r²SCAN+rVV10 predicts that NbSe2 (P63/mmc) has a DOS within ~0.2 eV of E_F of 0.884 states/eV per atom.
DFT (PBEsol) predicts that HfGeN₂ (P4/mmm, no. 123) has a DOS within ~0.2 eV of E_F of 0.358 states/eV per atom and an average Fermi velocity of 7.039 10⁵ m/s.
PW91 predicts that Au has a DOS within ~0.2 eV of E_F of 0.276 states/eV per atom and an average Fermi velocity of 13.64 10⁵ m/s.
DFT (LDA) predicts that Pb₂CuMgO₄ (P4/mmm, no. 123) has a DOS within ~0.2 eV of E_F of 0.206 states/eV per atom.
DFT (LDA) predicts that Fe₂SeTe (P4mm, no. 99) (-2.4% (001) biaxial strain) has a DOS within ~0.2 eV of E_F of 0.840 states/eV per atom, an average Fermi velocity of 2.503 10⁵ m/s, a spin polarization around the Fermi energy of -16.16 %, a maximum site-projected spin moment of 1.689 μB, a ΔE vs. the undeformed cell of 12.24 meV atom⁻¹ and an average in-plane normal stress (+ tensile, − compressive) of -4.768 GPa.
AM05 gives L10 NiFe (P4/mmm, no. 123) (-1.5% (001) biaxial strain) a DOS within ~0.2 eV of E_F of 0.642 states/eV per atom, an average Fermi velocity of 4.556 10⁵ m/s, a spin polarization around the Fermi energy of -30.59 % and a maximum site-projected spin moment of 2.521 μB. When unstrained Fe0.5Ni0.5 (alloy, Fm-3m) is measured, the ordered moment is 2.54 μB (single crystal, for Fe, 300 K, disordered, neutron scattering).
DFT (r2SCAN) gives PtAl₄ (I4/m, no. 87) a DOS within ~0.2 eV of E_F of 0.363 states/eV per atom.
DFT (PBEsol) gives ErNbMo₂ (P2/m, no. 10) a DOS within ~0.2 eV of E_F of 1.796 states/eV per atom, an average Fermi velocity of 2.218 10⁵ m/s, a spin polarization around the Fermi energy of -48.27 % and a maximum site-projected spin moment of 2.578 μB.
PW91 gives Si₃CGe₂ (P3m1, no. 156) (-1.5% (0001) biaxial strain) a DOS within ~0.2 eV of E_F of 0.152 states/eV per atom.
DFT (LDA) predicts that Pd₃Ni₃GeSi₂ (P6̄, no. 174) has a DOS within ~0.2 eV of E_F of 0.262 states/eV per atom.
DFT (LDA) gives WTiO4 (I-4m2) a DOS within ~0.2 eV of E_F of 0.289 states/eV per atom.
DFT (PBEsol) gives Mg₆As₃Bi (R3̄m, no. 166) (+0.75% (0001) biaxial strain) a DOS within ~0.2 eV of E_F of 0.174 states/eV per atom, a ΔE vs. the undeformed cell of 0.721 meV atom⁻¹ and an average in-plane normal stress (+ tensile, − compressive) of 0.557 GPa.
DFT (PBEsol) gives Hf₃VAlSi₃ (Pm, no. 6) (uniaxial strain ε = +2.4% along [010]) a DOS within ~0.2 eV of E_F of 0.343 states/eV per atom, a ΔE vs. the undeformed cell of 4.998 meV atom⁻¹ and a uniaxial stress (+ tensile, − compressive) of 4.155 GPa.
revPBE gives TaNbVN₃ (P3m1, no. 156) (+3.6% (0001) biaxial strain) (remark: doubtful) a DOS within ~0.2 eV of E_F of 0.166 states/eV per atom.
PBEsol+SOC gives β′-AgZn (Pm-3m) (+1% uniaxial strain along [111], other dimensions held) a DOS within ~0.2 eV of E_F of 0.251 states/eV per atom and an average Fermi velocity of 13.93 10⁵ m/s.
DFT (PBEsol) predicts that an atomically thin sheet of TiSSe (isotropic in-plane strain of +1.2%) has a DOS within ~0.2 eV of E_F of 0.201 states/eV per atom.
rev-vdW-DF2 gives MoSn₂Se₆ (R3̄, no. 148) a DOS within ~0.2 eV of E_F of 0.452 states/eV per atom.
DFT (LDA) predicts that rock-salt ScN (Fm-3m) has a DOS within ~0.2 eV of E_F of 0.035 states/eV per atom, a shear modulus (VRH average) of 176.5 GPa, a polycrystalline Young's modulus (Hill) of 421.2 GPa, a second-order elastic constant C11 of 466.0 GPa, a second-order elastic constant C12 of 110.7 GPa and a second-order elastic constant C44 of 175.7 GPa.
DFT (PBE) predicts that MnFeCo₂Ni₄ (Pmm2, no. 25) (+2% [100] uniaxial strain, lateral dimensions fixed) has a DOS within ~0.2 eV of E_F of 0.941 states/eV per atom, a spin polarization around the Fermi energy of -37.88 %, a maximum site-projected spin moment of 3.129 μB, a ΔE vs. the undeformed cell of 3.070 meV atom⁻¹ and a uniaxial stress (+ tensile, − compressive) of 4.715 GPa.
DFT (PBE) gives SnGe₉ (R3m, no. 160) (uniaxial strain ε = -1.2% along [11̄00]) (remark: doubtful: the k-mesh, or the interpolation on it, may be too coarse) a DOS within ~0.2 eV of E_F of 0.041 states/eV per atom.
MS2 predicts that MgZnSe₂ (P4/mmm, no. 123) (remark: doubtful) has a DOS within ~0.2 eV of E_F of 0.104 states/eV per atom.
DFT (LDA) gives NdIr3B2 (P6/mmm) (+2.4% uniaxial strain along [11-20]) a DOS within ~0.2 eV of E_F of 1.926 states/eV per atom, a spin polarization around the Fermi energy of 92.10 % and a maximum site-projected spin moment of 3.281 μB.
DFT (r2SCAN) predicts that Ni₃Cu₃Sn₂ (Pm, no. 6) (external pressure of 9 GPa) has a DOS within ~0.2 eV of E_F of 0.453 states/eV per atom.
DFT (PBEsol) predicts that CoNiCu (C2, no. 5) has a DOS within ~0.2 eV of E_F of 1.197 states/eV per atom, a spin polarization around the Fermi energy of -72.83 % and a maximum site-projected spin moment of 1.631 μB.
r²SCAN+rVV10 gives CrTaS₂Se₂ (P3m1, no. 156) (+1.5% (0001) biaxial strain) a DOS within ~0.2 eV of E_F of 0.554 states/eV per atom, a ΔE vs. the undeformed cell of 6.062 meV atom⁻¹ and an average in-plane normal stress (+ tensile, − compressive) of 3.303 GPa.
DFT (LDA) gives In₄SbAs₃ (Cmmm, no. 65) a DOS within ~0.2 eV of E_F of 0.593 states/eV per atom.
revPBE predicts that Pt (Fm-3m) has a DOS within ~0.2 eV of E_F of 1.933 states/eV per atom and an average Fermi velocity of 3.971 10⁵ m/s.
DFT (PBEsol) gives NiPbC (F-43m) a DOS within ~0.2 eV of E_F of 0.544 states/eV per atom and an average Fermi velocity of 5.420 10⁵ m/s.
DFT (PBEsol) predicts that BaIn2Al2 (Imm2) has a DOS within ~0.2 eV of E_F of 0.273 states/eV per atom.
rSCAN predicts that TaWS₃Se (P3m1, no. 156) has a DOS within ~0.2 eV of E_F of 0.403 states/eV per atom.
DFT (r2SCAN) predicts that Ta₃Mo₅ (Pmmm, no. 47) (-1.5% (010) biaxial strain) has a DOS within ~0.2 eV of E_F of 0.522 states/eV per atom, a ΔE vs. the undeformed cell of 9.011 meV atom⁻¹ and an average in-plane normal stress (+ tensile, − compressive) of -5.751 GPa.
SCAN gives MoPI (P6̄m2, no. 187) (external pressure of 6 GPa) a DOS within ~0.2 eV of E_F of 0.528 states/eV per atom.